DFT results

Mg5Zn3O8 (I4/mmm) by DFT (PBEsol) => mixing enthalpy with respect to Fm$\bar{3}$m ZnO and Fm$\bar{3}$m MgO -7.175 meV/atom